solid Ti(dme)Cl4 (molecular crystal, space group I-42d, 4 formula units per primitive cell) was studied in rev-vdW-DF2 (remark: this method missed its lab check on differences between like compounds; this functional's sublimation energies depend on the pseudopotentials), where its E$_{sub}$ (no ZPE or thermal corrections) equals 120.3 kJ mol⁻¹, its sublimation enthalpy at 298 K, estimated as the static lattice energy magnitude minus 2RT equals 115.4 kJ mol⁻¹, its crystal dissociation energy into unrelaxed monomers equals 128.6 kJ mol⁻¹ and its molecular relaxation energy (gas-phase minimum minus isolated molecule at its crystal geometry) equals -8.2 kJ mol⁻¹.
solid Ru(C5Me5)(C6H9O) (C6H9O has SMILES C=C(C)C=C(C)[O-]) (molecular solid, space group P212121, 4 formula units in the primitive cell) was studied in PBE0-D4//rev-vdW-DF2 (remark: the same calculation in rev-vdW-DF2 missed its lab check on differences between like compounds), where its E$_{sub}$ (no ZPE or thermal corrections) equals 98.2 kJ mol⁻¹, its sublimation enthalpy at 298 K, estimated as the static lattice energy magnitude minus 2RT equals 93.2 kJ mol⁻¹ and its dispersion component (D4) of the static energy of sublimation equals 103.4 kJ mol⁻¹.